Crystal; System; Method; Remark; E(pre-reaction complex) − E(empty glass) − E(free molecule) [eV]
amorphous InGaZnO4 network; reaction Zn-O + NH3 → Zn-NH2 + H-O of one molecule with one Zn-O bond, at a representative 1.97 Å Zn–O bond, attacked Zn coordinated by 5 O, leaving O by 1 Zn and 3 In at 92°, 115° and 139° to the bond; r²SCAN on r²SCAN+rVV10 geometries; "not checked against measurements; a learned potential made the glass; other bonds change too; the search is unsure in glasses with a metal"; 0.20
non-crystalline SiO2 with 1 mol of OH per 6 mol of Si (simulation cell Si36O75H6); reaction Si-OH + H2S → Si-SH + H2O of one molecule with one Si-OH bond, at one 1.61 Å bond selected for a low transition-state energy, attacked Si coordinated by 4 O, leaving O by 1 H and 1 Si, Si–O–H angle 119°; PBE0-D3(BJ) on r²SCAN+rVV10 geometries; "not checked against measurements; the glass is a bond-switching model"; -0.49
amorphous As2Se3; reaction Se-Se + H2O → Se-OH + H-Se of one molecule with one Se-Se bond, at one 2.31 Å bond picked as typical, with the attacked Se bonded to 1 Se and 1 As, and the leaving Se to 1 Se and 1 As at an angle of 103° to the bond; r²SCAN on r²SCAN+rVV10 geometries; "not checked against measurements; a learned potential made the glass"; -0.35
amorphous SrTiO3 network; reaction Sr-O + H2 → Sr-H + H-O of one molecule with one Sr-O bond, site picked for a low product: 2.47 Å bond, attacked Sr coordinated by 8 O, leaving O coordinated by 1 Ti and 2 Sr at 102°, 117° to the bond; PBE0-D3(BJ) on r²SCAN+rVV10 geometries; "not checked against measurements; a learned potential made the glass; other bonds change too; the search is unsure in glasses with a metal"; 0.20
low-density amorphous SiO2 network; reaction Si-O + NH3 → Si-NH2 + H-O of one molecule with one Si-O bond, at a typical Si–O–Si linkage of 136°, breaking bond 1.63 Å, target Si bonded to 4 O, leaving O to 2 Si; r²SCAN on r²SCAN+rVV10 geometries; "not checked against measurements; the glass is a bond-switching model"; 0.17